DFT results

transition-state theory on r2SCAN+rVV10 predicts that the reaction MoOF3* + H2 → MoHOF2* + HF on amorphous MoO3 with 4.1 OH·nm⁻² representing the native oxide on molybdenum, following the surface reaction O-H* + MoOF4 → O-MoOF3* + HF (1.46 nm² cell, gas at 10 Pa) (remark: not checked against measurements; from a constrained structure, not a true saddle; one patch of a glass that a learned potential made; the precursor's own reaction is doubtful; with estimated vibrations) has a log10 of the reaction probability per collision (250 °C) of -14.4.

r2SCAN+rVV10 predicts that the reaction Ru(C6H6)(chd) → C12H13Ru* + H* (by C-H scission; Ru(C6H6)(chd) = (benzene)(1,3-cyclohexadiene)ruthenium) on bare C54-phase TiSi2(001) (1.57 nm² cell) (remark: not checked against measurements; the slab has a lower form) has a reaction energy (from the separated reactants to the adsorbed products, with the surface annealed) of -2.99 eV.

optB88-vdW//r2SCAN+rVV10 gives the reaction MoO2(acac)2 → MoO(acac)2* + O* (MoO2(acac)2 = bis(acetylacetonato)dioxomolybdenum) at a full inhibitor layer of acetic acid (bound by AcOH → C2H3O2* + ½ H2; 7.4 per nm²), less one molecule per cell, on bare W(110) (1.48 nm² cell) (remark: not checked against measurements; the inhibitors move aside, over an unknown barrier) a reaction energy (from the separated reactants to the adsorbed products) of -1.09 eV.

transition-state theory on rev-vdW-DF2//r2SCAN+rVV10 gives the reaction Ru(tmm)(CO)3 → C7H5O3Ru* + H* (by C-H scission; Ru(tmm)(CO)3 = tricarbonyl(trimethylenemethane)ruthenium) at a full inhibitor layer of 1,2-ethanedithiol (bound by ethanedithiol → C2H5S2* + ½ H2; 3.2 per nm²) on bare Ru(0001) (1.57 nm² cell, gas at 10 Pa) (remark: not checked against measurements; assumes that the H is carried off; with estimated vibrations) a log10 of the net rate per site in s⁻¹, ignoring competing reactions (150 °C) of -10.5, a log10 of the net rate per site in s⁻¹, ignoring competing reactions (250 °C) of -8.7 and a log10 of the net rate per site in s⁻¹, ignoring competing reactions (350 °C) of -7.5.

optB88-vdW//r2SCAN+rVV10 gives the reaction C4H3S* + H2 → thiophene + H* at a full inhibitor layer of thiophene (bound by thiophene → C4H3S* + ½ H2; 3.9 per nm²) on clean TiN (100) facet (1.78 nm² cell) (remark: r2SCAN+rVV10 missed its lab check on layers' densities and losses; other bonds change too) a reaction energy (from the separated reactants to the separated products) of 0.85 eV and a desorption energy of the gaseous product of 0.99 eV.

transition-state theory on r2SCAN+rVV10 gives the reaction CoCp(CO)2 → Co(C5H5)(CO)* + CO* (CoCp(CO)2 = dicarbonyl(cyclopentadienyl)cobalt) on clean Cu(111) (0.88 nm² cell, gas at 10 Pa) (remark: this method missed its lab check on sticking probabilities; a structure isn't fully relaxed; the product can fall back, so it assumes a further step that takes 1 s) a log10 of the net rate per site in s⁻¹, ignoring competing reactions (150 °C) of 3.0, a log10 of the net rate per site in s⁻¹, ignoring competing reactions (250 °C) of 1.3, a log10 of the net rate per site in s⁻¹, ignoring competing reactions (350 °C) of -0.9 and a log10 of the net rate per site in s⁻¹, ignoring competing reactions (450 °C) of -2.6.

transition-state theory on optB88-vdW//r2SCAN+rVV10 predicts that the reaction Ru(EtCp)(dmpd) → Ru(dmpd)* + EtCp* (Ru(EtCp)(dmpd) = (2,4-dimethylpentadienyl)(ethylcyclopentadienyl)ruthenium) on clean Mo(110) (1.12 nm² cell, gas at 10 Pa) (remark: r2SCAN+rVV10 missed its lab check on sticking probabilities; a higher saddle may lie on the way; crowded by its periodic images; the adsorbed molecule has a nearly broken bond; with estimated vibrations) has a log10 of the net rate per site in s⁻¹, ignoring competing reactions (150 °C) of -12.5, a log10 of the net rate per site in s⁻¹, ignoring competing reactions (250 °C) of -7.7, a log10 of the net rate per site in s⁻¹, ignoring competing reactions (350 °C) of -4.4 and a log10 of the net rate per site in s⁻¹, ignoring competing reactions (450 °C) of -2.0.

transition-state theory on r2SCAN+rVV10 predicts that H2 adsorbed on AlN(0001), with NH2 on three in four of the top Al atoms and NH3 on the rest, carrying the product of Mo(MeCp)(CO)2(NO) → Mo(MeCp)(CO)(NO)* + CO (1.00 nm² cell, gas at 10 Pa) (remark: not checked against measurements; the polar slab has an unscreened field) has a log10 of the equilibrium fractional coverage by the intact molecule, ignoring reactions (250 °C) of -7.2.

optB88-vdW//r2SCAN+rVV10 predicts that HfCl4 adsorbed on Si(100)-(2×1) surface with one NH2 and one H per dimer and all NH2 groups aligned on one side of the row (1.18 nm² cell) (remark: not checked against measurements) has a molecular adsorption energy (negative if bound) of -1.76 eV.

transition-state theory on optB88-vdW//r2SCAN+rVV10 (no better than guessing on published processes) gives the initial uptake of bis(cyclopentadienyl)ruthenium with no inhibitor on bare Ru(0001) versus hydroxylated monoclinic HfO2(-111), with 2.3 terminal OH and 2.3 bridging OH per nm² (precursor at 10 Pa) (remark: r2SCAN+rVV10 missed its lab check on sticking probabilities; first steps on ideal surfaces, not a film's selectivity; the reference surface relaxed to a lower form; this approach missed its lab check on selectivity; uptake on Ru(0001) may be too high; uptake on crystalline HfO2 may be too high) a log10 of the uptake rate on Ru(0001) over that on crystalline HfO2 (150 °C) of 15.7, a log10 of the uptake rate on Ru(0001) over that on crystalline HfO2 (250 °C) of 13.5 and a log10 of the uptake rate on Ru(0001) over that on crystalline HfO2 (350 °C) of 12.0.

rev-vdW-DF2//r2SCAN+rVV10 predicts that the reaction [C6H6N]* + Hf(NO3)4 → NO3* + [C6H6N]Hf(NO3)3 at a full inhibitor layer of aniline (bound by aniline + OH* → C6H6N* + H2O; 4.2 per nm²), less one molecule per cell, on amorphous HfO2 with 6.7 OH per nm² (1.19 nm² cell) (remark: not checked against measurements; one patch of a glass that a learned potential made) has a reaction energy (from the separated reactants to the separated products) of 0.19 eV.

transition-state theory on optB88-vdW//r2SCAN+rVV10 predicts that the reaction Ru(dmbd)(CO)3 → RuC9H10O3* (in which its C bonds to the surface's O; Ru(dmbd)(CO)3 = tricarbonyl(2,3-dimethylbutadiene)ruthenium) on Al2O3 (amorphous, bare surface) (1.11 nm² cell, gas at 10 Pa) (remark: r2SCAN+rVV10 missed its lab check on sticking probabilities; one patch of a glass that a learned potential made) has a Arrhenius activation energy of the reaction from the adsorbed state (250 °C) of 0.56 eV, a log10 of the rate constant of the reaction from the adsorbed state in s⁻¹ (250 °C) of 7.6, a log10 of the reverse rate constant in s⁻¹ (250 °C) of 9.5 and a log10 of the forward rate per site in s⁻¹, ignoring the reverse reaction (250 °C) of 3.8.